Computed values

* gas-phase reaction [Rh(CO)4]2 → 2 Rh(CO)4: a collision-limit estimate on ωB97M-V//PBE0-D3(BJ) (remark: not checked against measurements; unsure, as CCSD(T) disagrees; the dimer is a loose pair) log10 of an upper bound on the high-pressure rate constant in s⁻¹ (200 °C) 2.6, log10 of an upper bound on the high-pressure rate constant in s⁻¹ (300 °C) 5.7, log10 of an upper bound on the high-pressure rate constant in s⁻¹ (400 °C) 7.8
* gas-phase reaction RhCp(CO)(OH2) → RhCp(CO) + H2O: a collision-limit estimate on ωB97M(2)//PBE0-D3(BJ) (remark: not checked against measurements; a ground state's spin is unsure) log10 of an upper bound on the high-pressure rate constant in s⁻¹ (200 °C) 8.1, log10 of an upper bound on the high-pressure rate constant in s⁻¹ (300 °C) 9.7, log10 of an upper bound on the high-pressure rate constant in s⁻¹ (400 °C) 10.7
* gas-phase reaction MoCl5(hmds) → MoCl5 + hmds, hmds: bis(trimethylsilyl)amido: a collision-limit estimate on r2SCAN-D4//PBE0-D3(BJ) (remark: not checked against measurements) log10 of an upper bound on the high-pressure rate constant in s⁻¹ (200 °C) 5.9, log10 of an upper bound on the high-pressure rate constant in s⁻¹ (300 °C) 8.7, log10 of an upper bound on the high-pressure rate constant in s⁻¹ (400 °C) 10.6
* the gas-phase reaction Ru(CO)4(NH3) → Ru(CO)3(NH3) + CO: a collision-limit estimate on ωB97M(2)//PBE0-D3(BJ) (remark: not checked against measurements) log10 of an upper bound on the high-pressure rate constant in s⁻¹ (200 °C) 5.8, log10 of an upper bound on the high-pressure rate constant in s⁻¹ (300 °C) 7.9, log10 of an upper bound on the high-pressure rate constant in s⁻¹ (400 °C) 9.5
* the gas-phase reaction Mo(OH)4 → Mo(OH)3 + OH: a collision-limit estimate on ωB97M(2)//PBE0-D3(BJ) (remark: not checked against measurements) log10 of an upper bound on the high-pressure rate constant in s⁻¹ (200 °C) -21.6, log10 of an upper bound on the high-pressure rate constant in s⁻¹ (300 °C) -14.7, log10 of an upper bound on the high-pressure rate constant in s⁻¹ (400 °C) -9.9
* gas-phase reaction MoH6 → MoH5 + H: a collision-limit estimate on PBE0-D3(BJ) (remark: not checked against measurements) log10 of an upper bound on the high-pressure rate constant in s⁻¹ (200 °C) -10.0, log10 of an upper bound on the high-pressure rate constant in s⁻¹ (300 °C) -5.2, log10 of an upper bound on the high-pressure rate constant in s⁻¹ (400 °C) -1.8
* gas-phase reaction Ge(OAc)2 → Ge(OAc) + OAc: a collision-limit estimate on ωB97M-V//PBE0-D3(BJ) (remark: not checked against measurements) log10 of an upper bound on the high-pressure rate constant in s⁻¹ (200 °C) -25.8, log10 of an upper bound on the high-pressure rate constant in s⁻¹ (300 °C) -17.8, log10 of an upper bound on the high-pressure rate constant in s⁻¹ (400 °C) -12.3
* the gas-phase reaction [YPh3]2 → 2 YPh3: a collision-limit estimate on ωB97M-V//PBE0-D3(BJ) (remark: not checked against measurements) log10 of an upper bound on the high-pressure rate constant in s⁻¹ (200 °C) -13.0, log10 of an upper bound on the high-pressure rate constant in s⁻¹ (300 °C) -6.9, log10 of an upper bound on the high-pressure rate constant in s⁻¹ (400 °C) -2.7